{"compound": "Pt12NbZrSb2", "space_group": "I4/mmm, no. 139", "method": "vdW-DF-cx", "electronic density of states near the Fermi level (within about 0.4 eV) [states/eV per atom]": 0.635}
{"compound": "NiAg2GeSe4", "space_group": "I-4, no. 82", "system": "ferromagnetic configuration", "method": "OFR2", "electronic density of states near the Fermi level (within about 0.4 eV) [states/eV per atom]": 0.562, "spin polarization near EF [%]": -24.79, "highest spin moment of any atom [Bohr magnetons]": 0.787}
{"compound": "Pt4Au2InGa", "space_group": "P4/mmm", "method": "LDA", "electronic density of states near the Fermi level (within about 0.4 eV) [states/eV per atom]": 0.311}
{"compound": "Mo3ReSSe7", "space_group": "Pm, no. 6", "method": "rev-vdW-DF2", "electronic density of states near the Fermi level (within about 0.4 eV) [states/eV per atom]": 0.242}
{"compound": "Pt2MnZr", "space_group": "Pmmm, no. 47", "system": "under biaxial strain of +1% in the (001) plane", "method": "r2SCAN-L", "remark": "not the ground state", "electronic density of states near the Fermi level (within about 0.4 eV) [states/eV per atom]": 0.766, "highest spin moment of any atom [Bohr magnetons]": 2.975}
{"compound": "In3Cu4Ni4Pd", "space_group": "P3m1, no. 156", "system": "6 GPa", "method": "AM05", "electronic density of states near the Fermi level (within about 0.4 eV) [states/eV per atom]": 0.523}
{"compound": "TiZrHf6N2", "space_group": "I4/mmm, no. 139", "method": "r2SCAN+SOC", "electronic density of states near the Fermi level (within about 0.4 eV) [states/eV per atom]": 0.823}
{"compound": "BiSc5SiSe3S2", "space_group": "Cm, no. 8", "method": "optB88-vdW", "electronic density of states near the Fermi level (within about 0.4 eV) [states/eV per atom]": 0.369}
{"compound": "NiCoHf2Si2Ge2", "space_group": "P1, no. 1", "system": "P1 configuration, 50% heteroatomic pairs", "method": "AM05", "electronic density of states near the Fermi level (within about 0.4 eV) [states/eV per atom]": 0.385}
{"compound": "Ti2FeS4", "space_group": "Fd-3m, no. 227", "method": "WC", "electronic density of states near the Fermi level (within about 0.4 eV) [states/eV per atom]": 0.861, "highest spin moment of any atom [Bohr magnetons]": 2.415}
{"compound": "CuMoNbTi", "space_group": "Pmmm, no. 47", "system": "under biaxial strain of +1.5% in the (001) plane", "method": "PBEsol", "electronic density of states near the Fermi level (within about 0.4 eV) [states/eV per atom]": 0.876, "strain energy [meV atom⁻¹]": 5.083, "average of the two in-plane principal stresses (tension taken as positive) [GPa]": 3.712}
{"compound": "V4O9", "space_group": "Pnma, no. 62", "system": "+1.5% axial strain along [010] at fixed cross-section", "method": "HSE06", "remark": "doubtful: the run may have ended in a false, metastable or unconverged electronic or spin state", "electronic density of states near the Fermi level (within about 0.4 eV) [states/eV per atom]": 0.057, "spin polarization near EF [%]": 100, "highest spin moment of any atom [Bohr magnetons]": 1.107}
{"compound": "Ti3MoRu2", "space_group": "P-3m1", "method": "BEEF-vdW", "electronic density of states near the Fermi level (within about 0.4 eV) [states/eV per atom]": 0.795}
{"compound": "NiPdIn2", "space_group": "Pmm2", "system": "+1% biaxial strain in the (001) plane", "method": "r2SCAN+rVV10", "electronic density of states near the Fermi level (within about 0.4 eV) [states/eV per atom]": 0.395, "strain energy [meV atom⁻¹]": 2.029, "average of the two in-plane principal stresses (tension taken as positive) [GPa]": 1.897}
{"compound": "MnPdLaGe2", "space_group": "I-4m2, no. 119", "system": "magnetic ordering: 120° spiral", "method": "AM05", "electronic density of states near the Fermi level (within about 0.4 eV) [states/eV per atom]": 0.556, "highest spin moment of any atom [Bohr magnetons]": 3.399}
{"compound": "SnAg3Pt12", "space_group": "P4/mmm, no. 123", "system": "lattice parameters set to Ni12Ag3Sn values", "method": "optB88-vdW", "electronic density of states near the Fermi level (within about 0.4 eV) [states/eV per atom]": 0.550}
{"compound": "nickelphosphide (Ni3P)", "system": "-2.4% axial strain in the [001] direction", "method": "MS2", "electronic density of states near the Fermi level (within about 0.4 eV) [states/eV per atom]": 0.636}
{"compound": "Ti2NbAl9", "space_group": "C2/m", "system": "+2% biaxial strain in the (001) plane", "method": "r2SCAN", "electronic density of states near the Fermi level (within about 0.4 eV) [states/eV per atom]": 0.329, "strain energy [meV atom⁻¹]": 9.579, "average of the two in-plane principal stresses (tension taken as positive) [GPa]": 4.866}
{"compound": "Pt3SnS4Se4", "space_group": "P3m1, no. 156", "system": "1 GPa", "method": "LDA", "electronic density of states near the Fermi level (within about 0.4 eV) [states/eV per atom]": 0.163}
{"compound": "MnTaSe5", "space_group": "P2_1/m, no. 11", "system": "NSP calculation", "method": "LDA", "electronic density of states near the Fermi level (within about 0.4 eV) [states/eV per atom]": 0.519}
{"compound": "In3Co3Pd4Ni2", "space_group": "P3m1, no. 156", "method": "r2SCAN", "electronic density of states near the Fermi level (within about 0.4 eV) [states/eV per atom]": 0.648, "spin polarization near EF [%]": -37.91, "highest spin moment of any atom [Bohr magnetons]": 2.099}
{"compound": "Hg3NiTi8", "space_group": "P4/mmm, no. 123", "system": "lattice parameters set to Ti8NiZn3 values", "method": "PBEsol", "electronic density of states near the Fermi level (within about 0.4 eV) [states/eV per atom]": 0.936}
{"compound": "AlB2As3", "space_group": "P6_3mc, no. 186", "system": "lattice parameters set to AlB2P3 values", "method": "r2SCAN", "electronic density of states near the Fermi level (within about 0.4 eV) [states/eV per atom]": 0.095}
{"compound": "Mo7W5", "space_group": "P2/m, no. 10", "system": "biaxially strained by +2% in the (001) plane, cell otherwise fixed", "method": "r2SCAN-L", "remark": "doubtful", "electronic density of states near the Fermi level (within about 0.4 eV) [states/eV per atom]": 0.558}